First-principles data

We ran r²SCAN on r²SCAN+rVV10 geometries on a freestanding (100)-oriented tetragonal ZrO$_2$ (P42/nmc) thin film with a thickness of 8 cation layers (indexed with a = 3.6 Å, b = 3.6 Å, c = 5.2 Å, slab cell relaxed in plane, per-area values normalized to the as-cut area, no adsorbates) (remark: not checked against measurements) and found that its relative energy of the parent bulk polymorph, referenced to bulk monoclinic P21/c is 79.8 meV per cation.
We ran r²SCAN+rVV10 on a substrate-free Hf$_{0.5}$Zr$_{0.5}$O$_2$ film with a thickness of 7 cation layers, cut parallel to the (001) plane of the polar Pca21 crystal (polar axis: c, ordering: alternate Hf and Zr planes, adsorbates: none, face labels: by as-cut polarization) (remark: not checked against measurements) and found that its relative energy of the parent bulk polymorph, referenced to bulk monoclinic P21/c is 39.3 meV per cation.